LaErPAs (R3m) was studied in SevenNet-0 (machine-learned potential), where its shear modulus (Hill average) equals 35.06 GPa, its Young's modulus (Hill average) equals 90.84 GPa, its elastic constant C11 equals 118.2 GPa, its elastic constant C12 equals 47.04 GPa, its elastic constant C13 equals 56.07 GPa and its elastic constant C33 equals 110.8 GPa.